crystal, space group, functional, magnetization M [μB/atom]
CrFePd2Pt4, P4/mmm, MS-PBEl, 0.95